Calculated properties

Task: estimate the MS2 result for NbHf₇Si₈ [Pmmm, No. 47] (remark: doubtful: it includes the strain energy of another functional's geometry).
Answer: formation enthalpy -0.4 eV atom⁻¹

Q: What does PET-OMat-S (machine-learned potential) give for W₆AlSiC₄ [P-6m2, No. 187]?
A: The formation enthalpy is 0.1 eV atom⁻¹.

Q: What does LDA give for MnRuCo₂Ge₂ [P-3m1, No. 164] (remark: doubtful: it includes the strain energy of another functional's geometry)?
A: The formation enthalpy is -0.2 eV atom⁻¹.

Task: estimate the MACE-MPA-0 (machine-learned potential) result for WMo5N6 [C2/m].
Answer: formation enthalpy -0.4 eV atom⁻¹